monoclinic SnWO$_{5}$ (space group Pm) / DFT-PBE / lattice constant a 3.823 Å / lattice constant b 3.793 Å / lattice constant c 6.825 Å / density 6.488 g/cm³ / mean distance to the nearest neighbour 1.900 Å / β of the conventional cell 98.46 °